Simulation summary

Task: estimate the GGA-PBE result for CdZnS2 (P3m1) (+1.5% uniaxial strain along [1-100]) (remark: doubtful).
Answer: average high-frequency dielectric constant 6.038 and directionally averaged long-wavelength refractive index 2.457

Q: What does r²SCAN give for YPt2CdP (P4/nmm) (on the lattice of YPt2InP)?
A: The calculated bandgap is 0.00 eV.

Q: What does GGA-PBEsol give for paraelectric hexagonal YGaO3?
A: The aggregate compressional wave velocity V_P is 6.987 km/s, the speed of sound (shear waves, polycrystal) is 3.632 km/s and the Debye temperature from elastic wave velocities is 524.5 K.

Q: What does RPBE give for Li4CuCoO4 (P2/m) (+1% (001) biaxial strain)?
A: The maximum site-projected spin moment is 1.076 Bohr magnetons.

Q: What does GGA-PBE give for a sheet of NbSnS2Se2?
A: The formation enthalpy is -0.58 eV per atom.

Task: estimate the HSE06@PBE result for KNbO3 (P4mm).
Answer: calculated lowest direct band-gap energy E_dir 4.316 eV

Task: estimate the PET-OMat-S (machine-learned potential) result for WMoAl10 (P312) (remark: without LO-TO splitting).
Answer: highest-frequency Γ mode without LO–TO splitting 392 cm^-1

Q: What does PET-OMAD-S (machine-learned potential) give for WMoN2 (P3m1)?
A: The C44 is 213.8 GPa, the Voigt-Reuss-Hill Poisson ratio ν_VRH is 0.275, the aggregate compressional wave velocity V_P is 6.881 km/s, the speed of sound (shear waves, polycrystal) is 3.831 km/s and the Debye temperature from elastic wave velocities is 590.9 K.